Computed values

- Cs3Ag2AuBi2 (C2/m, monoclinic): HSEsol calculated E_g 1.52 eV
- BaCa2MnPHF4 (P4/nmm, tetragonal): HSE06 calculated E_g 1.61 eV